First-principles data

| Formula | Space group | System | Theory | Remark | Result |
|---|---|---|---|---|---|
| F6 Pt1 Zn1 | R-3 | temperature: 300 | r²SCAN | - | LTC in the direction of easiest heat flow at 300 K from the phonon Boltzmann equation at the r2SCAN level 8.61 W/m-K; isotropic average of the lattice thermal conductivity tensor at 300 K without isotopic disorder (phonon Boltzmann equation, r2SCAN meta-GGA) 6.90 W/m-K; Γ_4ph/Γ_total of heat-carrying phonons at 300 K (r2SCAN, BTE) 9.0 %; mean free path above which phonons carry half of the heat at 300 K (Boltzmann transport, r²SCAN) 22.9 nm; lattice thermal conductivity along the a axis at 300 K from the Boltzmann transport equation with r2SCAN 6.01 W/m-K; lattice contribution to the thermal conductivity along b at 300 K (Boltzmann transport, r2SCAN meta-GGA) 6.01 W/m-K |
| CuMg30AlO32 | P4/mmm | - | r²SCAN | - | LTC in the direction of easiest heat flow at 300 K from the phonon Boltzmann equation at the r2SCAN level 20.41 W/m-K |
| kesterite-type Cu2ZnGeS4 | - | - | r²SCAN | - | LTC in the direction of easiest heat flow at 300 K from the phonon Boltzmann equation at the r2SCAN level 8.24 W/m-K |
| rock-salt CaO | Fm-3m | - | r²SCAN+rVV10 | - | LTC in the direction of easiest heat flow at 300 K from the phonon Boltzmann equation at the r2SCAN level 31.83 W/m-K |
| Mg2TaN3 | Cmc21 | - | r²SCAN | - | LTC in the direction of easiest heat flow at 300 K from the phonon Boltzmann equation at the r2SCAN level 37.55 W/m-K |
| As1 O5 P1 | P212121 | - | r²SCAN | - | LTC in the direction of easiest heat flow at 300 K from the phonon Boltzmann equation at the r2SCAN level 16.05 W/m-K |
| ABW-type CsAlSiO4 | - | - | r²SCAN | - | LTC in the direction of easiest heat flow at 300 K from the phonon Boltzmann equation at the r2SCAN level 2.45 W/m-K |
| Se1 Te1 Zr1 | P21/m | temperature: 300 | r²SCAN+rVV10 | without scattering by electrons | LTC in the direction of easiest heat flow at 300 K from the phonon Boltzmann equation at the r2SCAN level 8.50 W/m-K; isotropic average of the lattice thermal conductivity tensor at 300 K without isotopic disorder (phonon Boltzmann equation, r2SCAN meta-GGA) 5.62 W/m-K; lattice thermal conductivity along the a axis at 300 K from the Boltzmann transport equation with r2SCAN 6.86 W/m-K; lattice contribution to the thermal conductivity along b at 300 K (Boltzmann transport, r2SCAN meta-GGA) 8.50 W/m-K; κL along c at 300 K (r2SCAN-BTE) 1.28 W/m-K |
| Y2ZrO5 | Cmcm | temperature: 300 | r²SCAN | - | LTC in the direction of easiest heat flow at 300 K from the phonon Boltzmann equation at the r2SCAN level 13.51 W/m-K; isotropic average of the lattice thermal conductivity tensor at 300 K without isotopic disorder (phonon Boltzmann equation, r2SCAN meta-GGA) 11.33 W/m-K; Γ_4ph/Γ_total of heat-carrying phonons at 300 K (r2SCAN, BTE) 6.1 %; mean free path above which phonons carry half of the heat at 300 K (Boltzmann transport, r²SCAN) 56.8 nm; lattice thermal conductivity along the a axis at 300 K from the Boltzmann transport equation with r2SCAN 11.75 W/m-K; lattice contribution to the thermal conductivity along b at 300 K (Boltzmann transport, r2SCAN meta-GGA) 8.60 W/m-K |
| Pt2In2O7 | Fd-3m | - | r²SCAN | - | LTC in the direction of easiest heat flow at 300 K from the phonon Boltzmann equation at the r2SCAN level 15.87 W/m-K |
| ZnCN2 | I-42d | - | r²SCAN+rVV10 | - | LTC in the direction of easiest heat flow at 300 K from the phonon Boltzmann equation at the r2SCAN level 6.23 W/m-K |
| Bi2 Ca1 O6 | P-31m | - | r²SCAN | - | LTC in the direction of easiest heat flow at 300 K from the phonon Boltzmann equation at the r2SCAN level 8.21 W/m-K |
| ordered MgTe0.25S0.75 | R3m | - | r²SCAN+rVV10 | - | LTC in the direction of easiest heat flow at 300 K from the phonon Boltzmann equation at the r2SCAN level 14.97 W/m-K |
| Ag2 Cd1 S3 Se1 Sn1 | Pc | temperature: 300 | r²SCAN+rVV10 | - | LTC in the direction of easiest heat flow at 300 K from the phonon Boltzmann equation at the r2SCAN level 0.49 W/m-K; isotropic average of the lattice thermal conductivity tensor at 300 K without isotopic disorder (phonon Boltzmann equation, r2SCAN meta-GGA) 0.46 W/m-K; Γ_4ph/Γ_total of heat-carrying phonons at 300 K (r2SCAN, BTE) 34.5 %; mean free path above which phonons carry half of the heat at 300 K (Boltzmann transport, r²SCAN) 13.4 nm; lattice thermal conductivity along the a axis at 300 K from the Boltzmann transport equation with r2SCAN 0.49 W/m-K; lattice contribution to the thermal conductivity along b at 300 K (Boltzmann transport, r2SCAN meta-GGA) 0.44 W/m-K |
| Ag2InAlO4 | P-3m1 | - | r²SCAN | - | LTC in the direction of easiest heat flow at 300 K from the phonon Boltzmann equation at the r2SCAN level 18.05 W/m-K; increase in κL from natural abundance to isotopically pure at 300 K in r2SCAN 0.81 % |
| As2 Ca2 O1 Sr2 | I4/mmm | - | r²SCAN | - | LTC in the direction of easiest heat flow at 300 K from the phonon Boltzmann equation at the r2SCAN level 4.29 W/m-K |
| Ba3ThTe7 | Imm2 | - | r²SCAN+rVV10 | - | LTC in the direction of easiest heat flow at 300 K from the phonon Boltzmann equation at the r2SCAN level 0.80 W/m-K |
| Ca5 Cd1 O6 | C2/m | temperature: 300 | r²SCAN | - | LTC in the direction of easiest heat flow at 300 K from the phonon Boltzmann equation at the r2SCAN level 9.32 W/m-K; isotropic average of the lattice thermal conductivity tensor at 300 K without isotopic disorder (phonon Boltzmann equation, r2SCAN meta-GGA) 8.17 W/m-K; Γ_4ph/Γ_total of heat-carrying phonons at 300 K (r2SCAN, BTE) 10.2 %; mean free path above which phonons carry half of the heat at 300 K (Boltzmann transport, r²SCAN) 44.4 nm; lattice thermal conductivity along the a axis at 300 K from the Boltzmann transport equation with r2SCAN 8.98 W/m-K; lattice contribution to the thermal conductivity along b at 300 K (Boltzmann transport, r2SCAN meta-GGA) 7.06 W/m-K |
| C1 In2 S1 | I-42d | - | r²SCAN | - | LTC in the direction of easiest heat flow at 300 K from the phonon Boltzmann equation at the r2SCAN level 16.64 W/m-K |
| Ag2InGaSe4 | I-4 | - | r²SCAN | - | LTC in the direction of easiest heat flow at 300 K from the phonon Boltzmann equation at the r2SCAN level 0.69 W/m-K |
| In1 O1 | I4/mmm | - | r²SCAN | - | LTC in the direction of easiest heat flow at 300 K from the phonon Boltzmann equation at the r2SCAN level 25.13 W/m-K; increase in κL from natural abundance to isotopically pure at 300 K in r2SCAN 0.11 % |
| Cs1 O6 Se2 Y1 | Pa-3 | - | r²SCAN | - | LTC in the direction of easiest heat flow at 300 K from the phonon Boltzmann equation at the r2SCAN level 0.97 W/m-K |
| K3 Sb1 Te3 | P213 | - | r²SCAN | - | LTC in the direction of easiest heat flow at 300 K from the phonon Boltzmann equation at the r2SCAN level 0.24 W/m-K |
| SrZn2P2 | P-3m1 | - | r²SCAN | - | LTC in the direction of easiest heat flow at 300 K from the phonon Boltzmann equation at the r2SCAN level 8.91 W/m-K |
| Ba2Sr2As2O | I4/mmm | - | r²SCAN+rVV10 | - | LTC in the direction of easiest heat flow at 300 K from the phonon Boltzmann equation at the r2SCAN level 1.96 W/m-K |
| As1 Nd1 O1 Zn1 | P4/nmm | - | r²SCAN | - | LTC in the direction of easiest heat flow at 300 K from the phonon Boltzmann equation at the r2SCAN level 7.79 W/m-K |
| Cd1 Mg5 S6 | C2/m | - | r²SCAN | - | LTC in the direction of easiest heat flow at 300 K from the phonon Boltzmann equation at the r2SCAN level 4.78 W/m-K |
| F5 Ga1 Mg1 | C2221 | - | r²SCAN | - | LTC in the direction of easiest heat flow at 300 K from the phonon Boltzmann equation at the r2SCAN level 6.96 W/m-K |
| PbSb2O6-type SrSb2O6 | P-31m | - | r²SCAN | - | LTC in the direction of easiest heat flow at 300 K from the phonon Boltzmann equation at the r2SCAN level 12.99 W/m-K |
| Cd2 S4 Si1 | I-4 | temperature: 300 | r²SCAN | - | LTC in the direction of easiest heat flow at 300 K from the phonon Boltzmann equation at the r2SCAN level 5.08 W/m-K; isotropic average of the lattice thermal conductivity tensor at 300 K without isotopic disorder (phonon Boltzmann equation, r2SCAN meta-GGA) 4.70 W/m-K; Γ_4ph/Γ_total of heat-carrying phonons at 300 K (r2SCAN, BTE) 11.0 %; mean free path above which phonons carry half of the heat at 300 K (Boltzmann transport, r²SCAN) 131.2 nm; lattice thermal conductivity along the a axis at 300 K from the Boltzmann transport equation with r2SCAN 5.08 W/m-K; lattice contribution to the thermal conductivity along b at 300 K (Boltzmann transport, r2SCAN meta-GGA) 5.08 W/m-K |
| ordered AlSb0.25As0.75 | P-43m | - | r²SCAN+rVV10 | - | LTC in the direction of easiest heat flow at 300 K from the phonon Boltzmann equation at the r2SCAN level 52.79 W/m-K |
| Ca3 P4 Si2 | P21/c | - | r²SCAN+rVV10 | - | LTC in the direction of easiest heat flow at 300 K from the phonon Boltzmann equation at the r2SCAN level 7.78 W/m-K |